Calculated properties

- Ag₁₀LaZn₂ (space group Fmmm): r2SCAN formation energy from the elements -0.11 eV/atom
- Ca₂S₄TeZn₃ (space group I4̄m2): HSE06 formation energy from the elements -1.21 eV/atom
- L21 Cu₂InMn: r2SCAN bulk modulus B_0 111 GPa
- NiRhB (space group Pnma), (011) surface, no spin: r2SCAN WF 5.03 eV